{"formula": "CoPtAgCu", "sg": "Pmm2", "xc": "SevenNet-0 (machine-learned potential)", "lowest q = 0 optical phonon frequency ν_opt (minus sign if imaginary) [cm-1]": 56.29}
{"formula": "C5H9NO3S", "sg": "P1", "case": "at 1.5 GPa", "xc": "PET-OMat-S+D3(BJ) (machine-learned potential)", "lowest q = 0 optical phonon frequency ν_opt (minus sign if imaginary) [cm-1]": 107.7}
{"formula": "In2Ga5Sb7", "sg": "R3m", "xc": "PET-OMat-S+D3(BJ) (machine-learned potential)", "lowest q = 0 optical phonon frequency ν_opt (minus sign if imaginary) [cm-1]": 22.25}
{"formula": "Na2TeCl4Br2", "sg": "I4/mmm, no. 139", "xc": "PET-OMAD-S (machine-learned potential)", "lowest q = 0 optical phonon frequency ν_opt (minus sign if imaginary) [cm-1]": -77.35}
{"formula": "NpIr2Si2", "sg": "P4/nmm", "case": "+0.75% uniaxial strain along [001]", "xc": "DFT-PBEsol", "remark": "not the ground state", "lowest q = 0 optical phonon frequency ν_opt (minus sign if imaginary) [cm-1]": 59.44}
{"formula": "ordered Hf1.5Ti1.5Ru2Ir", "sg": "P4/mmm, no. 123", "xc": "SevenNet-l3i5 (machine-learned potential)", "lowest q = 0 optical phonon frequency ν_opt (minus sign if imaginary) [cm-1]": -42.40}
{"formula": "Sr2FePbO6", "sg": "I4/m, no. 87", "xc": "DFT-PBEsol", "remark": "not the ground state", "lowest q = 0 optical phonon frequency ν_opt (minus sign if imaginary) [cm-1]": -46.65}
{"formula": "BiSb5Te9", "sg": "P3m1, no. 156", "xc": "rVV10", "lowest q = 0 optical phonon frequency ν_opt (minus sign if imaginary) [cm-1]": 16.04}
{"formula": "CoRu2Pd", "sg": "P4/mmm, no. 123", "xc": "MACE-MPA-0 (machine-learned potential)", "lowest q = 0 optical phonon frequency ν_opt (minus sign if imaginary) [cm-1]": 119.8}
{"formula": "MgCd5ZnTe7", "sg": "R3m, no. 160", "xc": "PET-OMAD-S (machine-learned potential)", "lowest q = 0 optical phonon frequency ν_opt (minus sign if imaginary) [cm-1]": 15.79}
{"formula": "Ni3AuSe", "sg": "Pm-3m, no. 221", "xc": "SOGGA", "lowest q = 0 optical phonon frequency ν_opt (minus sign if imaginary) [cm-1]": -146.0}
{"formula": "Hf2InP", "sg": "P63/mmc", "xc": "SevenNet-0 (machine-learned potential)", "lowest q = 0 optical phonon frequency ν_opt (minus sign if imaginary) [cm-1]": 37.07}
{"formula": "Rb3NiH6", "sg": "Fm-3m, no. 225", "xc": "PET-OMat-S (machine-learned potential)", "lowest q = 0 optical phonon frequency ν_opt (minus sign if imaginary) [cm-1]": 72.00}
{"formula": "thorium disulfide", "sg": "P4/nmm, no. 129", "xc": "PET-OMat-S (machine-learned potential)", "lowest q = 0 optical phonon frequency ν_opt (minus sign if imaginary) [cm-1]": 46.90}
{"formula": "Hf3TaC2N2", "sg": "R-3m, no. 166", "xc": "PET-OMat-S (machine-learned potential)", "lowest q = 0 optical phonon frequency ν_opt (minus sign if imaginary) [cm-1]": 88.02}
{"formula": "In3Al2N3P2", "sg": "Cm, no. 8", "xc": "PET-OMat-S (machine-learned potential)", "lowest q = 0 optical phonon frequency ν_opt (minus sign if imaginary) [cm-1]": 71.17}